First-principles data

reaction MoCp(CO)2* → Mo(CO)2* + (Cp)* on Mo(111)
functional: harmonic transition-state theory on RPBE//rev-vdW-DF2
remark: DFT didn't follow the whole path
log10(k_1/s⁻¹), forward step, T = 200 °C: 2.4
log10(k_1/s⁻¹), forward step, T = 300 °C: 4.4
log10(k_1/s⁻¹), forward step, T = 400 °C: 5.8
common logarithm of the rate constant of the back reaction in s⁻¹ per site, at 300 °C and unit coverages: 1.0

SiH₂I₂(ads) → SiHI₂(ads) + H(ads) on hexagonal MoSi₂(101̄1) (Si termination)
functional: harmonic transition-state theory on RPBE//rev-vdW-DF2
remark: the saddle is mainly another motion than the bond's breaking; further bonds break past the saddle; the reactant is unbound in this method, so this means little
log10(k_1/s⁻¹), forward step, T = 200 °C: 9.2
log10(k_1/s⁻¹), forward step, T = 300 °C: 9.7
log10(k_1/s⁻¹), forward step, T = 400 °C: 10.1

Rh–PF₃ bond cleavage in adsorbed Rh(PF₃), giving Rh* + PF₃*, on Rh(111)
functional: harmonic transition-state theory on optB88-vdW//rev-vdW-DF2
remark: the same calculation in rev-vdW-DF2 missed its lab check on barriers
log10(k_1/s⁻¹), forward step, T = 200 °C: 10.8
log10(k_1/s⁻¹), forward step, T = 300 °C: 11.1
log10(k_1/s⁻¹), forward step, T = 400 °C: 11.2
common logarithm of the rate constant of the back reaction in s⁻¹ per site, at 300 °C and unit coverages: 10.7

TiI₄(a) → TiI₃(a) + I(a) on the Al-terminated (110) face of Al₃Ti
functional: harmonic transition-state theory on RPBE//rev-vdW-DF2
log10(k_1/s⁻¹), forward step, T = 200 °C: 12.1
log10(k_1/s⁻¹), forward step, T = 300 °C: 12.1
log10(k_1/s⁻¹), forward step, T = 400 °C: 12.2
common logarithm of the rate constant of the back reaction in s⁻¹ per site, at 300 °C and unit coverages: 9.6
log10 of the reactive uptake coefficient per gas-surface collision at T = 300 °C: 0.0

H loss from CH₃C(CH₃)NH* to give CH₃C(CH₃)N* and H* on the N-terminated (101̄1) facet of epsilon-TaN
functional: harmonic transition-state theory on optB88-vdW//rev-vdW-DF2
remark: the same calculation in rev-vdW-DF2 missed its lab check on barriers
log10(k_1/s⁻¹), forward step, T = 200 °C: -0.5
log10(k_1/s⁻¹), forward step, T = 300 °C: 2.0
log10(k_1/s⁻¹), forward step, T = 400 °C: 3.7
common logarithm of the rate constant of the back reaction in s⁻¹ per site, at 300 °C and unit coverages: -3.3
log10 of the reactive uptake coefficient per gas-surface collision at T = 300 °C: 0.0

splitting of surface-bound BCl into adsorbed boron and chlorine atoms on Ru(0001)
functional: harmonic transition-state theory on rev-vdW-DF2
remark: this method missed its lab check on barriers
log10(k_1/s⁻¹), forward step, T = 200 °C: 5.8
log10(k_1/s⁻¹), forward step, T = 300 °C: 6.9
log10(k_1/s⁻¹), forward step, T = 400 °C: 7.7
common logarithm of the rate constant of the back reaction in s⁻¹ per site, at 300 °C and unit coverages: 4.5

Ta(CH₃)₂Cl(a) → Ta(CH₃)₂(a) + Cl(a) on the Al-terminated (110) face of Al₃Ta
functional: harmonic transition-state theory on optB88-vdW//rev-vdW-DF2
remark: the same calculation in rev-vdW-DF2 missed its lab check on barriers
log10(k_1/s⁻¹), forward step, T = 200 °C: 8.0
log10(k_1/s⁻¹), forward step, T = 300 °C: 8.9
log10(k_1/s⁻¹), forward step, T = 400 °C: 9.6
common logarithm of the rate constant of the back reaction in s⁻¹ per site, at 300 °C and unit coverages: 9.2

reaction N₂H₄* + F* → NH₂NH* + HF* on the N/Ti-terminated TiN(100) surface
functional: harmonic transition-state theory on r²SCAN+rVV10//rev-vdW-DF2
remark: the same calculation in rev-vdW-DF2 missed its lab check on barriers; freeing the products takes more than this barrier; only an estimate, as no saddle converged; a reactant or product has no intact minimum
log10(k_f/s⁻¹) at 200 °C, per site at unit coverages: 0.8
log10(k_f/s⁻¹) at 300 °C, per site at unit coverages: 3.0
log10(k_f/s⁻¹) at 400 °C, per site at unit coverages: 4.5

elementary step Ru(CH₃)F₄* + * → RuF₄* + CH₃* on Al-terminated RuAl(100)
functional: harmonic transition-state theory on RPBE//rev-vdW-DF2
remark: further bonds break past the saddle
log10(k_1/s⁻¹), forward step, T = 200 °C: -13.0
log10(k_1/s⁻¹), forward step, T = 300 °C: -8.5
log10(k_1/s⁻¹), forward step, T = 400 °C: -5.4
common logarithm of the rate constant of the back reaction in s⁻¹ per site, at 300 °C and unit coverages: -11.6

CCHCHC(a) → CHCHC(a) + C(a) on the iridium (211) surface
functional: harmonic transition-state theory on r²SCAN+rVV10//rev-vdW-DF2
remark: the same calculation in rev-vdW-DF2 missed its lab check on barriers; a much lower path may exist
log10(k_1/s⁻¹), forward step, T = 200 °C: 1.6
log10(k_1/s⁻¹), forward step, T = 300 °C: 3.6
log10(k_1/s⁻¹), forward step, T = 400 °C: 5.0
common logarithm of the rate constant of the back reaction in s⁻¹ per site, at 300 °C and unit coverages: -1.3

the reaction AlFI* → AlI* + F* on Al-terminated γ-TiAl(110)
functional: harmonic transition-state theory on optB88-vdW//rev-vdW-DF2
remark: the same calculation in rev-vdW-DF2 missed its lab check on barriers
log10(k_1/s⁻¹), forward step, T = 200 °C: 7.3
log10(k_1/s⁻¹), forward step, T = 300 °C: 8.3
log10(k_1/s⁻¹), forward step, T = 400 °C: 9.0
common logarithm of the rate constant of the back reaction in s⁻¹ per site, at 300 °C and unit coverages: 11.0

the reaction SiCl2SiCl3* → SiCl3* + SiCl2* on Sc/Si-terminated ScSi(010) (axes c < a < b)
functional: harmonic transition-state theory on optB88-vdW//rev-vdW-DF2
remark: the same calculation in rev-vdW-DF2 missed its lab check on barriers; a bond is so stretched that an adsorbate may be little more than its pieces; only an estimate, as no saddle converged; further bonds break past the saddle
log10(k_1/s⁻¹), forward step, T = 200 °C: 10.0
log10(k_1/s⁻¹), forward step, T = 300 °C: 10.5
log10(k_1/s⁻¹), forward step, T = 400 °C: 10.9

Ni–NO bond cleavage in adsorbed Ni(NO), giving Ni* + NO*, on Ni(111)
functional: harmonic transition-state theory on RPBE//rev-vdW-DF2
remark: a ligand is bound by another atom than usual
log10(k_1/s⁻¹), forward step, T = 200 °C: 12.0
log10(k_1/s⁻¹), forward step, T = 300 °C: 12.1
log10(k_1/s⁻¹), forward step, T = 400 °C: 12.3

reaction AlH3(N(CH3)3)* → AlH3* + N(CH3)3* on Al/Ni-terminated NiAl(110) precovered with 1.8 (Cp) per nm², cell cross-section 1.64 nm^2
functional: harmonic transition-state theory on RPBE//rev-vdW-DF2
remark: only an estimate, as no saddle converged; may be too fast, as any rise to the separated fragments isn't counted
log10(k_1/s⁻¹), forward step, T = 200 °C: 10.8
log10(k_1/s⁻¹), forward step, T = 300 °C: 11.4
log10(k_1/s⁻¹), forward step, T = 400 °C: 11.8
decadic logarithm of the reactive sticking coefficient at 300 °C in the absence of blocking by the layer: -0.2

reaction cyclo[CCHCHCHCHCH]* → CHCHCHCHCHC* on Si-terminated C49-TiSi2(021) (axes a < c < b)
functional: harmonic transition-state theory on RPBE//rev-vdW-DF2
log10(k_1/s⁻¹), forward step, T = 200 °C: -4.7
log10(k_1/s⁻¹), forward step, T = 300 °C: -1.8
log10(k_1/s⁻¹), forward step, T = 400 °C: 0.2
common logarithm of the rate constant of the back reaction in s⁻¹ at 300 °C: 5.7

the reaction SiI3N(C(CH3)(NCH3))(CH3)* → SiI2N(C(CH3)(NCH3))(CH3)* + I* on Ru/Si-terminated CsCl-type RuSi(110)
functional: harmonic transition-state theory on r²SCAN+rVV10//rev-vdW-DF2
remark: the same calculation in rev-vdW-DF2 missed its lab check on barriers; a lower, chelated state may have been missed
log10(k_1/s⁻¹), forward step, T = 200 °C: 10.0
log10(k_1/s⁻¹), forward step, T = 300 °C: 10.5
log10(k_1/s⁻¹), forward step, T = 400 °C: 10.8

the reaction SiCl3I* → SiCl2I* + Cl* on Si-terminated PtSi(011) (axes b < a < c)
functional: harmonic transition-state theory on r²SCAN+rVV10//rev-vdW-DF2
remark: the same calculation in rev-vdW-DF2 missed its lab check on barriers; further bonds break past the saddle
log10(k_1/s⁻¹), forward step, T = 200 °C: 8.3
log10(k_1/s⁻¹), forward step, T = 300 °C: 9.1
log10(k_1/s⁻¹), forward step, T = 400 °C: 9.7
common logarithm of the rate constant of the back reaction in s⁻¹ per site, at 300 °C and unit coverages: -6.5
log10 of the reactive uptake coefficient per gas-surface collision at T = 300 °C: -3.3

the reaction CH3NCH2* → CH3NCH* + H* on Co/Si-terminated CoSi(100)
functional: harmonic transition-state theory on r²SCAN+rVV10//rev-vdW-DF2
remark: the same calculation in rev-vdW-DF2 missed its lab check on barriers; the slab's lower magnetic state isn't used
log10(k_1/s⁻¹), forward step, T = 200 °C: 8.3
log10(k_1/s⁻¹), forward step, T = 300 °C: 9.3
log10(k_1/s⁻¹), forward step, T = 400 °C: 10.0
common logarithm of the rate constant of the back reaction in s⁻¹ per site, at 300 °C and unit coverages: 10.7
log10 of the reactive uptake coefficient per gas-surface collision at T = 300 °C: 0.0

Al(CH₃)₃(ads) → Al(CH₃)₂(ads) + CH₃(ads) on Al₃Sc(111) (Al/Sc termination, Al precoverage 16.4 nm⁻²), cell cross-section 1.16 nm^2
functional: harmonic transition-state theory on rev-vdW-DF2
remark: this method missed its lab check on clean surfaces' barriers; the surface itself rearranges; an adsorbed state may be short-lived; only an estimate, as no saddle converged
log10(k_1/s⁻¹), forward step, T = 200 °C: 12.7
log10(k_1/s⁻¹), forward step, T = 300 °C: 12.8
log10(k_1/s⁻¹), forward step, T = 400 °C: 12.8

decomposition of chemisorbed or physisorbed CCHCHCHC to surface-bound CCHCHCC and H on Al/Ir-terminated IrAl(110)
functional: harmonic transition-state theory on RPBE//rev-vdW-DF2
log10(k_1/s⁻¹), forward step, T = 200 °C: -8.3
log10(k_1/s⁻¹), forward step, T = 300 °C: -4.5
log10(k_1/s⁻¹), forward step, T = 400 °C: -1.9
common logarithm of the rate constant of the back reaction in s⁻¹ per site, at 300 °C and unit coverages: 1.2

reaction cyclo[C(CH2CH3)CH2CH2CHCH]* → EtCpH* + H* on Co(0001), EtCpH: 1-ethylcyclopentadiene
functional: harmonic transition-state theory on RPBE//rev-vdW-DF2
log10(k_1/s⁻¹), forward step, T = 200 °C: 9.6
log10(k_1/s⁻¹), forward step, T = 300 °C: 10.2
log10(k_1/s⁻¹), forward step, T = 400 °C: 10.7
common logarithm of the rate constant of the back reaction in s⁻¹ per site, at 300 °C and unit coverages: 7.7

elementary step Ta(CH₃)₂Cl* + * → Ta(CH₃)Cl* + CH₃* on Si-terminated TaSi₂(101̄2)
functional: harmonic transition-state theory on r²SCAN+rVV10//rev-vdW-DF2
remark: the same calculation in rev-vdW-DF2 missed its lab check on barriers; the surface itself rearranges
log10(k_1/s⁻¹), forward step, T = 200 °C: 4.6
log10(k_1/s⁻¹), forward step, T = 300 °C: 6.0
log10(k_1/s⁻¹), forward step, T = 400 °C: 7.0

the reaction SiI2N(C(CH3)(NCH(CH3)2))(CH(CH3)2)* → SiIN(C(CH3)(NCH(CH3)2))(CH(CH3)2)* + I* on Si-terminated NiSi2(111)
functional: harmonic transition-state theory on r²SCAN+rVV10//rev-vdW-DF2
remark: the same calculation in rev-vdW-DF2 missed its lab check on barriers
log10(k_1/s⁻¹), forward step, T = 200 °C: 8.2
log10(k_1/s⁻¹), forward step, T = 300 °C: 9.0
log10(k_1/s⁻¹), forward step, T = 400 °C: 9.5
common logarithm of the rate constant of the back reaction in s⁻¹ per site, at 300 °C and unit coverages: 3.5

dissociation step *CHNH₂ → *NH₂ + *CH on the (110) facet of CoAl terminated by both Al and Co
functional: harmonic transition-state theory on rev-vdW-DF2
remark: this method missed its lab check on barriers
log10(k_1/s⁻¹), forward step, T = 200 °C: 8.5
log10(k_1/s⁻¹), forward step, T = 300 °C: 9.5
log10(k_1/s⁻¹), forward step, T = 400 °C: 10.1
common logarithm of the rate constant of the back reaction in s⁻¹ per site, at 300 °C and unit coverages: 3.1

the reaction HI* + O* → OH* + I* on Al-terminated θ-CuAl2(001)
functional: harmonic transition-state theory on rev-vdW-DF2
remark: this method missed its lab check on barriers
log10(k_f/s⁻¹) at 200 °C, per site at unit coverages: 10.8
log10(k_f/s⁻¹) at 300 °C, per site at unit coverages: 11.0
log10(k_f/s⁻¹) at 400 °C, per site at unit coverages: 11.1

reaction Ni(Cp)* + H* → Ni* + CpH* on Ni/Si-terminated NiSi(111)
functional: harmonic transition-state theory on r²SCAN+rVV10//rev-vdW-DF2
remark: the same calculation in rev-vdW-DF2 missed its lab check on barriers; the saddle is only one stage's, and another may be higher; DFT didn't follow the whole path
log10(k_f/s⁻¹) at 200 °C, per site at unit coverages: -4.1
log10(k_f/s⁻¹) at 300 °C, per site at unit coverages: -1.0
log10(k_f/s⁻¹) at 400 °C, per site at unit coverages: 1.2
common logarithm of the rate constant of the back reaction in s⁻¹ per site, at 300 °C and unit coverages: 2.3

reaction IrH(PF₃)₂* → IrH(PF₃)* + PF₃* on Si-terminated IrSi(011) (axes b < a < c)
functional: harmonic transition-state theory on optB88-vdW//rev-vdW-DF2
remark: the same calculation in rev-vdW-DF2 missed its lab check on barriers
log10(k_1/s⁻¹), forward step, T = 200 °C: 1.6
log10(k_1/s⁻¹), forward step, T = 300 °C: 3.8
log10(k_1/s⁻¹), forward step, T = 400 °C: 5.3
common logarithm of the rate constant of the back reaction in s⁻¹ per site, at 300 °C and unit coverages: 3.8

SiH₃I(a) → SiH₃(a) + I(a) on the Si-terminated (111) face of CoSi₂
functional: harmonic transition-state theory on RPBE//rev-vdW-DF2
remark: the reactant is unbound in this method, so this means little
log10(k_1/s⁻¹), forward step, T = 200 °C: 4.2
log10(k_1/s⁻¹), forward step, T = 300 °C: 5.6
log10(k_1/s⁻¹), forward step, T = 400 °C: 6.5